With rev-vdW-DF2, we obtain for carbon (C) (space group R$\bar{3}$m) (-0.5% uniaxial strain parallel to [1$\bar{1}$00]) a ΔE vs. the undeformed cell of 0.730 meV/atom and a uniaxial tensile stress (negative in compression) of -5.018 GPa.

With PET-OMat-S (machine-learned potential), we obtain for Co4 Fe2 Pb1 Si1 (space group R$\bar{3}$m) (+1% (0001) biaxial strain, out-of-plane dimension fixed) a ΔE vs. the undeformed cell of 2.956 meV/atom and a half-trace of the in-plane stress tensor (compression negative) of 3.651 GPa.

Calculations on Ni1 Pd2 Pt1 Si4 (space group Pm) (under biaxial strain of +1% in the (001) plane) with MACE-MPA-0 (machine-learned potential) yield a ΔE vs. the undeformed cell of 1.820 meV/atom and a half-trace of the in-plane stress tensor (compression negative) of 2.023 GPa.

With PBEsol, we obtain for Hf1 O8 Ti1 Zr2 (space group Pm) (under biaxial strain of -0.75% in the (100) plane) a ΔE vs. the undeformed cell of 1.639 meV/atom and a half-trace of the in-plane stress tensor (compression negative) of -2.788 GPa.

Calculations on CuAu-I Al$_{0.5}$Ga$_{0.5}$As (under biaxial strain of -1.5% in the (110) plane) with PBE yield a ΔE vs. the undeformed cell of 3.699 meV/atom and a half-trace of the in-plane stress tensor (compression negative) of -1.663 GPa.

Calculations on Ge1 Ni1 Pt1 Si1 (space group Pmn2$_{1}$) (+1.5% shear, axes [100] and [010]) with LDA (remark: doubtful: it includes the strain energy of another functional's geometry) yield a ΔE vs. the undeformed cell of 0.746 meV/atom.

With rev-vdW-DF2, we obtain for BaAuInAs2 (space group P3m1) (+3% uniaxial strain along [0001]) a ΔE vs. the undeformed cell of 4.395 meV/atom and a uniaxial tensile stress (negative in compression) of 1.724 GPa.

With MACE-MPA-0 (machine-learned potential), we obtain for Li2 Nb1 O6 Ta1 (space group R$\bar{3}$) (under biaxial strain of +3.6% in the (0001) plane) a ΔE vs. the undeformed cell of 20.42 meV/atom and a half-trace of the in-plane stress tensor (compression negative) of 7.739 GPa.

With PBEsol, we obtain for Ge1 Se3 Sn2 (space group P$\bar{3}$m1) (under biaxial strain of -1.5% in the (10$\bar{1}$0) plane) a ΔE vs. the undeformed cell of 3.695 meV/atom and a half-trace of the in-plane stress tensor (compression negative) of -1.562 GPa.

Calculations on Nb1 O4 Ru1 (space group Cmmm) (+2.4% uniaxial strain parallel to [010]) with MACE-MPA-0 (machine-learned potential) yield a ΔE vs. the undeformed cell of 4.820 meV/atom and a uniaxial tensile stress (negative in compression) of 5.618 GPa.

With MACE-MPA-0 (machine-learned potential), we obtain for rutile stannic oxide (space group P4$_{2}$/mnm) (+1.6% (001) biaxial strain, out-of-plane dimension fixed) a ΔE vs. the undeformed cell of 6.802 meV/atom and a half-trace of the in-plane stress tensor (compression negative) of 5.202 GPa.

Calculations on orthorhombic tridymite (silicon dioxide) (space group C222$_{1}$) (-2.4% (100) biaxial strain, out-of-plane dimension fixed) with PBEsol yield a ΔE vs. the undeformed cell of 5.840 meV/atom and a half-trace of the in-plane stress tensor (compression negative) of -2.180 GPa.

Calculations on Al1 Nb1 O8 Ta1 Y1 (space group P2) (+2% axial strain along [010] at fixed cross-section) with SevenNet-0 (machine-learned potential) yield a ΔE vs. the undeformed cell of 2.835 meV/atom and a uniaxial tensile stress (negative in compression) of 3.702 GPa.

With PBE, we obtain for GaAlN2 (space group P4/mmm) (-1% uniaxial strain along [001]) a ΔE vs. the undeformed cell of 0.855 meV/atom and a uniaxial tensile stress (negative in compression) of -2.681 GPa.

With MACE-MPA-0+D3(BJ) (machine-learned potential), we obtain for hexagonal cadmium sulphide (+3% uniaxial strain parallel to [11$\bar{2}$0]) a ΔE vs. the undeformed cell of 1.961 meV/atom and a uniaxial tensile stress (negative in compression) of 0.878 GPa.

Calculations on Se1 Te2 Zn3 (space group I$\bar{4}$m2) (+2.4% uniaxial strain parallel to [001]) with SevenNet-l3i5 (machine-learned potential) yield a ΔE vs. the undeformed cell of 1.517 meV/atom and a uniaxial tensile stress (negative in compression) of 0.757 GPa.

Calculations on N3 Nb1 Ta5 (space group Cm) (under biaxial strain of +2% in the (001) plane) with PET-MAD-S 1.6 (machine-learned potential) yield a ΔE vs. the undeformed cell of 9.424 meV/atom and a half-trace of the in-plane stress tensor (compression negative) of 5.568 GPa.

Calculations on ordered Ge$_{0.3125}$Si$_{0.6875}$ (space group Pm) (under biaxial strain of +1% in the (001) plane) with MACE-MPA-0 (machine-learned potential) yield a ΔE vs. the undeformed cell of 2.377 meV/atom and a half-trace of the in-plane stress tensor (compression negative) of 1.768 GPa.

With GFN1-xTB (tight binding), we obtain for ordered Sn$_{0.0625}$Si$_{0.4375}$Ge$_{0.5}$ (space group P$\bar{4}$m2) (+3% shear, axes [001] and [100]) a ΔE vs. the undeformed cell of 2.813 meV/atom and a shear component of the stress tensor of 1.273 GPa.

With rev-vdW-DF2, we obtain for ordered MoS$_{0.5}$Te$_{1.5}$ (space group P$\bar{3}$m1) (-2.25% (0001) biaxial strain, out-of-plane dimension fixed) a ΔE vs. the undeformed cell of 13.97 meV/atom and a half-trace of the in-plane stress tensor (compression negative) of -4.313 GPa.

With rigid-ion Morse (force field), we obtain for Ba1 O6 Sr1 Zr2 (space group P4/mmm) (under biaxial strain of +1.5% in the (001) plane) a ΔE vs. the undeformed cell of 8.288 meV/atom and a half-trace of the in-plane stress tensor (compression negative) of 5.856 GPa.

With LDA, we obtain for In1 N3 Sc2 (space group P$\bar{3}$m1) (under biaxial strain of +3% in the (0001) plane) a ΔE vs. the undeformed cell of 28.87 meV/atom and a half-trace of the in-plane stress tensor (compression negative) of 13.01 GPa.

Calculations on Ga1 O4 Y1 Zn1 (space group R3m) (under biaxial strain of -0.8% in the (10$\bar{1}$0) plane) with SevenNet-0 (machine-learned potential) yield a ΔE vs. the undeformed cell of 0.992 meV/atom and a half-trace of the in-plane stress tensor (compression negative) of -1.562 GPa.

With MACE-MPA-0 (machine-learned potential), we obtain for O6 Si2 Sn1 (space group C222) (+2.4% axial strain along [010] at fixed cross-section) a ΔE vs. the undeformed cell of 3.316 meV/atom and a uniaxial tensile stress (negative in compression) of 2.720 GPa.

Calculations on Ag1 I1 O4 (space group I$\bar{4}$2m) (under biaxial strain of +2% in the (001) plane) with PBE+D3(BJ) yield a ΔE vs. the undeformed cell of 2.105 meV/atom and a half-trace of the in-plane stress tensor (compression negative) of 1.154 GPa.

Calculations on TiSnS3Te (space group P3m1) (+1% biaxial strain in the (0001) plane, other dimensions held) with LDA yield a ΔE vs. the undeformed cell of 1.972 meV/atom and a half-trace of the in-plane stress tensor (compression negative) of 1.538 GPa.

With PBE, we obtain for Cu4In3Sn (space group Pmm2) (+1.2% uniaxial strain along [001]) (remark: doubtful) a ΔE vs. the undeformed cell of 0.707 meV/atom.

Calculations on Al2 Ga1 In1 O6 (space group Cm) (+4.5% (010) biaxial strain, out-of-plane dimension fixed) with MACE-MPA-0 (machine-learned potential) yield a ΔE vs. the undeformed cell of 45.94 meV/atom and a half-trace of the in-plane stress tensor (compression negative) of 13.06 GPa.

Calculations on Ge5 Si5 Sn2 (space group P1) (+0.75% shear, axes [010] and [001]) with r²SCAN yield a ΔE vs. the undeformed cell of 0.197 meV/atom and a shear component of the stress tensor of 0.318 GPa.

With PBEsol, we obtain for Br12 Cs4 Ge1 Sn1 (space group R$\bar{3}$m) (+2.25% shear, axes [1$\bar{1}$00] and [0001]) a ΔE vs. the undeformed cell of 0.287 meV/atom and a shear component of the stress tensor of 0.117 GPa.

With MACE-MPA-0 (machine-learned potential), we obtain for Co1 Mo2 Ni1 P2 (space group P$\bar{6}$2m) (under biaxial strain of +1% in the (0001) plane) a ΔE vs. the undeformed cell of 2.417 meV/atom and a half-trace of the in-plane stress tensor (compression negative) of 3.224 GPa.

With TPSS, we obtain for Au1 Li1 Sn2 (space group P$\bar{3}$m1) (-1.5% uniaxial strain parallel to [0001]) (remark: doubtful) a ΔE vs. the undeformed cell of 0.790 meV/atom.